Simulation summary

Within PBEsol, Y4NO3 (Pm-3m) is found to have a lowest zone-centre optic mode frequency (negative when imaginary) of 167.1 cm-1, an electron-phonon interaction constant lambda of 0.540 and a mean free path of electrons at room temperature of 6.749 nm.

Within SevenNet-l3i5+D3(BJ) (machine-learned potential), trigonal BeTe (P-3m1, No. 164) is found to have a lowest zone-centre optic mode frequency (negative when imaginary) of 27.86 cm-1.